Simulation summary

* Pd₃HfSe₅ (space group R3, no. 146): PBEsol formation energy -0.43 eV per atom
* NbNi2Al (space group P63/mmc): SCAN (remark: doubtful: it includes the strain energy of another functional's geometry) formation energy -0.55 eV per atom
* Al5As2Sb3 (space group R3m): WC formation energy -0.25 eV per atom
* ordered In₀.₅Al₀.₅Sb (space group C222, no. 21): PBEsol formation energy 0.01 eV per atom
* La2Cu2GeZn (space group P-6m2): SG4 formation energy -0.42 eV per atom
* Hf3TaBi2P2 (space group P3m1): HSE06 formation energy -0.77 eV per atom
* Sc3In3YN7 (space group R3m): PBEsol formation energy -1.04 eV per atom
* ordered Sn₀.₂Si₀.₈ (space group C2/m, no. 12): PET-OMat-S (machine-learned potential) formation energy 0.09 eV per atom